Computed values

r2SCAN predicts that a neutral Al-on-Mo antisite in TiMoAl6 in P4/mmm (32-atom cell) has an electronic DOS in a window of about ±0.4 eV centered on the Fermi energy of 0.316 states/eV per atom.